Simulation summary

| crystal | case | functional | remark | segregation energy at the most stable site, relative to a substitutional site in bulk Mo (negative = favorable segregation) [eV] |
|---|---|---|---|---|
| Re at the Σ9 (114)[1-10] symmetric tilt grain boundary in bcc Mo | one solute atom per 0.84 nm² | PBEsol | the same calculation in r2SCAN missed its lab check | -0.53 |